DFT results

Calculations on adsorbed PH$_{3}$ on alpha-quartz SiO$_{2}$(0001), 9.7 geminal SiOH/nm² (adsorbed as the whole molecule, 0.70 per square nanometre) with rev-vdW-DF2//r2SCAN+rVV10 (remark: the same calculation in r2SCAN+rVV10 missed its lab check) yield an adsorption energy (negative if bound) of -0.20 eV. Calculations on aniline adsorbed on hydroxylated monoclinic HfO2(-111), with 2.3 terminal OH and 2.3 bridging OH per nm² (adsorbed as the whole molecule, 0.76 per square nanometre) with rev-vdW-DF2//r2SCAN+rVV10 (remark: not checked against measurements) yield an adsorption energy (negative if bound) of -1.47 eV. With rev-vdW-DF2, we obtain for CH$_{3}$ on Ru(0001) bearing a (2×2) quarter layer of O at hcp sites (adsorbed as the whole molecule, 0.99 per square nanometre) (remark: not checked against measurements) an adsorption energy (negative if bound) of -2.07 eV. Calculations on Zr(NEtMe)4 adsorbed on Si(111), with one CH3 on each top Si atom (coverage 0.65 per nm², intact) with rev-vdW-DF2//r2SCAN+rVV10 (remark: not checked against measurements) yield an adsorption energy (negative if bound) of -0.60 eV.